ThNi₃Pt₂ in P6/mmm | DFT (r2SCAN) | volume: 16 Å³ per atom
V₂WI₁₂ in P3̄1m | r2SCAN+rVV10 | largest atomic moment: 1.97 μB | magnetisation: 0.00 T
OsAsP in Pmn2₁ | hybrid DFT (HSE06) | theoretical least direct gap: 1.69 eV
Ca₄FeO₅ in C2/m | PBE+U | formation energy: -2.8 eV per atom